## monoclinic SrGeN2 [P21/c]
HSE12s+SOC results
computed smallest direct gap: 4.177 eV

## tetragonal FeRh2Al3(101) slab [P4/mmm], d_slab = 8.3 Å
DFT-LDA results
density of states within about 0.2 eV of the Fermi level: 0.596 states/eV per atom
spin polarisation near the Fermi level: -41.95 %
largest spin moment on one atom: 1.360 μB